formula & system & method & remark & overall reaction energy per atom removed [eV] \\
\hline
amorphous Al$_{2}$O$_{3}$ (7.2 F nm⁻²) & reaction Al* + 3 F* + 2 Ga(NMe2)3(g) → Al vacancy + AlF(NMe2)2(g) + 2 GaF(NMe2)2(g) at a top Al atom (originally bonded to 2 O and 2 F), 1.11 nm² surface cell & rev-vdW-DF2//r²SCAN+rVV10 & r2SCAN+rVV10 missed its lab check on which materials etch; one patch of a glass that a learned potential made; the surface is metastable, as it has a lower form & 3.29 \\
amorphous AlF$_{3}$ model & reaction Al* + 3 F* + 2 SiCl4(g) → Al vacancy + AlFCl2(g) + 2 SiFCl3(g) at a top Al atom (originally bonded to 5 F), 1.39 nm² surface cell & ωB97M-V//r²SCAN+rVV10 & r2SCAN+rVV10 missed its lab check on which materials etch; one site of one small amorphous model & 3.59 \\
β-ZrF4(100) & reaction Zr* + 4 F* + 3 HBr(g) → Zr vacancy + ZrFBr3(g) + 3 HF(g) at a top Zr atom (originally bonded to 6 F), 1.54 nm² cell & r²SCAN+rVV10 & this method missed its lab check on which materials etch & 3.98 \\